Computed values

When a Si atom (in Cl4Si2; bonded to 2 Cl and Si, and to O of the surface; one of 2 alike) of reacted Si2Cl6 (split into Cl4Si2 (on O) and 2 × Cl (on Hf)) on clean m-HfO₂(001) (at a coverage of 0.95/nm²) is calculated with r2SCAN+rVV10 (remark: the surface is metastable, as it has a lower form; other products may be lower), the minimum Si–Cl bond length is 2.03 Å, the distance from Si to its farthest bonded Cl neighbor is 2.04 Å, the bond length d(Si-Si) is 2.34 Å, the Si–O bond length to the surface is 1.61 Å and the vertical distance above the highest heavy atom of the adsorbate-free surface is 2.2 Å. We ran ωB97M-V/SMD//B3LYP-D4 on the aqueous reaction Si(CH3)2(OSiH3)(CH2CH2CF3) + H3PO4 → Si(CH3)2(CH2CH2CF3)(OP(O)(OH)2) + SiH3(OH) (undissociated molecules at 1 mol/L in pure water, no explicit solvent) (remark: checked against only a few measurements) and found that its G(products) − G(reactants) at 25 °C is 3.8 kJ mol⁻¹ and its electronic energy of reaction is -6.2 kJ mol⁻¹. When the gas-phase oxidative addition MoHCp(CO)2 + HI → MoH2CpI(CO)2 is calculated with collision theory for hard spheres 5 Å across (remark: not checked against measurements; no saddle was found, and the real rate may be far lower; may be far slower at low pressure), the log10 of an upper bound on the high-pressure-limit rate coefficient in cm³ molecule⁻¹ s⁻¹ at 100 °C is -9.6, the log10 of an upper bound on the high-pressure-limit rate coefficient in cm³ molecule⁻¹ s⁻¹ at 200 °C is -9.6, the log10 of an upper bound on the high-pressure-limit rate coefficient in cm³ molecule⁻¹ s⁻¹ at 300 °C is -9.5 and the log10 of an upper bound on the high-pressure-limit rate coefficient in cm³ molecule⁻¹ s⁻¹ at 400 °C is -9.5. When a C atom (bonded to H and 2 C, and to 2 Ru of the surface) of intact adsorbed Mo(C6H6)2 on bare Ru(0001) (coverage 0.99 per nm²) is calculated with PBEsol ΔSCF on r2SCAN+rVV10 geometries (remark: its lab check passed, but had no case like this; partly dissociated, with a bond stretched by over 18%; at best metastable, as a reacted form is lower), the C 1s binding energy (referenced to the Fermi level, calibrated to one measured line) is 284.79 eV. We ran r²SCAN on an O atom (bonded to 2 Ga and 2 Zn; 3.91 Å from the defect) at an O vacancy holding one H (charge -1; as H on metal; the missing O was bonded to 2 In and 2 Ga; nearest metals Ga at 1.8 Å, In at 2.4 Å, Ga at 2.5 Å, In at 3.1 Å and In at 3.3 Å) in a-In–Ga–Zn–O with cation ratio In:Ga:Zn = 2:3:1 (remark: such values missed their lab check; a learned potential made the glass; it may ionize in a larger cell; metals trap two of the electrons, and in HSE06 such forms are almost never as stable as charge +1) and found that its ¹⁷O quadrupolar coupling constant C_Q is 3.88 MHz and its quadrupolar asymmetry is 0.67. We ran HISS on S on O's site in HfZrO4 (space group Pc) (on the O site with 2 Hf + 2 Zr neighbours at a mean 2.19 Å, net spin 1 μB at charge +5 and 0 μB at charge +4, in a metastable form at charge +4) (remark: it has rearranged away from the named sites; one charge is never the lowest (negative U); an unsure charge correction; a lower structure may be missing; such values missed their lab check) and found that its vertical luminescence energy for conduction-band electron capture, initial defect charge +5 is 2.54 eV. We ran r²SCAN on selenium on the oxygen site in α-gallium sesquioxide and found that its Bader charge of the Se atom in charge state +6 is 1.92 e, its Bader charge of the Se atom in charge state +5 is 1.50 e, its Bader charge of the Se atom in charge state +4 is 1.01 e and its Bader charge of the Se atom in charge state 0 is -0.81 e. We ran r2SCAN+rVV10 on Hf₀.₅Zr₀.₅O₂ (polar orthorhombic, No. 29) doped with Sr and Ta on 6.25% and 12.5% of the cation sites respectively (0 GPa, Hf₁₃Zr₁₃Ta₄Sr₂O₆₄ quasirandom supercell, single configuration) (remark: not checked against measurements) and found that its a is 5.264 Å, its b-axis length is 5.050 Å and its c is 5.104 Å.